Task: estimate the r2SCAN meta-GGA result for Cd1 S2 Zn1 (space group P3m1).
Answer: K/G 2.86, longitudinal wave speed cL 4.66 km s⁻¹, shear-wave speed cs 2.28 km s⁻¹, average sound speed v_avg 2.56 km s⁻¹, Debye characteristic temperature 270 K and minimal lattice thermal conductivity (k_min) 0.65 W/m·K

Q: What does r2SCAN meta-GGA give for lithium barium phosphate (space group P31c)?
A: The K/G is 3.37, the longitudinal wave speed cL is 5.04 km s⁻¹, the shear-wave speed cs is 2.33 km s⁻¹, the average sound speed v_avg is 2.62 km s⁻¹, the Debye characteristic temperature is 323 K and the minimal lattice thermal conductivity (k_min) is 0.93 W/m·K.

Q: What does r2SCAN meta-GGA give for FeCo3B4 (space group Pm) (remark: metallic, and in good metals electrons carry most of the heat)?
A: The K/G is 1.87, the longitudinal wave speed cL is 8.22 km s⁻¹, the shear-wave speed cs is 4.59 km s⁻¹, the average sound speed v_avg is 5.11 km s⁻¹, the Debye characteristic temperature is 771 K and the minimal lattice thermal conductivity (k_min) is 2.5 W/m·K.

Task: estimate the r2SCAN meta-GGA result for Ba3Pd2 (space group R-3) (remark: metallic, and in good metals electrons carry most of the heat).
Answer: K/G 2.01, longitudinal wave speed cL 2.45 km s⁻¹, shear-wave speed cs 1.34 km s⁻¹, average sound speed v_avg 1.49 km s⁻¹, Debye characteristic temperature 135 K and minimal lattice thermal conductivity (k_min) 0.26 W/m·K

Task: estimate the r2SCAN+rVV10 result for Sr2CaSnO (space group P4/mmm) (remark: metallic, and in good metals electrons carry most of the heat).
Answer: K/G 1.22, longitudinal wave speed cL 4.95 km s⁻¹, shear-wave speed cs 3.10 km s⁻¹, average sound speed v_avg 3.41 km s⁻¹, Debye characteristic temperature 346 K and minimal lattice thermal conductivity (k_min) 0.72 W/m·K

Q: What does r2SCAN+rVV10 give for BaCaLa2Se4 (space group P2/m) (remark: metallic, and in good metals electrons carry most of the heat)?
A: The K/G is 1.83, the longitudinal wave speed cL is 4.34 km s⁻¹, the shear-wave speed cs is 2.44 km s⁻¹, the average sound speed v_avg is 2.71 km s⁻¹, the Debye characteristic temperature is 262 K and the minimal lattice thermal conductivity (k_min) is 0.54 W/m·K.

Q: What does r2SCAN meta-GGA give for Rh5 Zn1 (space group C2/m) (remark: metallic, and in good metals electrons carry most of the heat)?
A: The K/G is 2.13, the longitudinal wave speed cL is 5.88 km s⁻¹, the shear-wave speed cs is 3.16 km s⁻¹, the average sound speed v_avg is 3.53 km s⁻¹, the Debye characteristic temperature is 439 K and the minimal lattice thermal conductivity (k_min) is 1.2 W/m·K.

Task: estimate the r2SCAN+rVV10 result for Cl10 K4 O1 Re2 (space group I4/mmm).
Answer: K/G 1.79, longitudinal wave speed cL 3.21 km s⁻¹, shear-wave speed cs 1.81 km s⁻¹, average sound speed v_avg 2.02 km s⁻¹, Debye characteristic temperature 205 K and minimal lattice thermal conductivity (k_min) 0.44 W/m·K

Task: estimate the r2SCAN meta-GGA result for Ag2 Cu2 S4 Ti1 (space group I4̄2m).
Answer: K/G 2.87, longitudinal wave speed cL 4.42 km s⁻¹, shear-wave speed cs 2.15 km s⁻¹, average sound speed v_avg 2.42 km s⁻¹, Debye characteristic temperature 266 K and minimal lattice thermal conductivity (k_min) 0.66 W/m·K

Task: estimate the r2SCAN meta-GGA result for Al1 Au2 In1 La1 (space group P4/nmm) (remark: metallic, and in good metals electrons carry most of the heat).
Answer: K/G 3.04, longitudinal wave speed cL 3.68 km s⁻¹, shear-wave speed cs 1.76 km s⁻¹, average sound speed v_avg 1.98 km s⁻¹, Debye characteristic temperature 209 K and minimal lattice thermal conductivity (k_min) 0.50 W/m·K

Task: estimate the r2SCAN meta-GGA result for Ag1 Fe2 Pd6 (space group C2/m) (remark: metallic, and in good metals electrons carry most of the heat).
Answer: K/G 3.21, longitudinal wave speed cL 4.68 km s⁻¹, shear-wave speed cs 2.20 km s⁻¹, average sound speed v_avg 2.47 km s⁻¹, Debye characteristic temperature 300 K and minimal lattice thermal conductivity (k_min) 0.84 W/m·K

Q: What does r2SCAN meta-GGA give for Pt2 Si2 Y3 (space group Cmcm) (remark: metallic, and in good metals electrons carry most of the heat)?
A: The K/G is 1.97, the longitudinal wave speed cL is 4.85 km s⁻¹, the shear-wave speed cs is 2.67 km s⁻¹, the average sound speed v_avg is 2.97 km s⁻¹, the Debye characteristic temperature is 324 K and the minimal lattice thermal conductivity (k_min) is 0.76 W/m·K.

Task: estimate the r2SCAN+rVV10 result for Ga1 In1 S1 Se1 (space group P3m1).
Answer: K/G 1.74, longitudinal wave speed cL 3.30 km s⁻¹, shear-wave speed cs 1.88 km s⁻¹, average sound speed v_avg 2.09 km s⁻¹, Debye characteristic temperature 212 K and minimal lattice thermal conductivity (k_min) 0.46 W/m·K

Task: estimate the r2SCAN meta-GGA result for Zr3NiIrPdAl3 (space group P-6) (remark: metallic, and in good metals electrons carry most of the heat).
Answer: K/G 2.26, longitudinal wave speed cL 5.64 km s⁻¹, shear-wave speed cs 2.97 km s⁻¹, average sound speed v_avg 3.32 km s⁻¹, Debye characteristic temperature 385 K and minimal lattice thermal conductivity (k_min) 0.98 W/m·K

Task: estimate the r2SCAN meta-GGA result for Pd1 Rh2 W1 (space group Pmmn) (remark: metallic, and in good metals electrons carry most of the heat).
Answer: K/G 2.63, longitudinal wave speed cL 5.49 km s⁻¹, shear-wave speed cs 2.76 km s⁻¹, average sound speed v_avg 3.09 km s⁻¹, Debye characteristic temperature 379 K and minimal lattice thermal conductivity (k_min) 1.0 W/m·K

Task: estimate the r2SCAN meta-GGA result for gadolinium hydroxide (space group P6₃/m).
Answer: K/G 2.51, longitudinal wave speed cL 4.68 km s⁻¹, shear-wave speed cs 2.39 km s⁻¹, average sound speed v_avg 2.67 km s⁻¹, Debye characteristic temperature 383 K and minimal lattice thermal conductivity (k_min) 1.2 W/m·K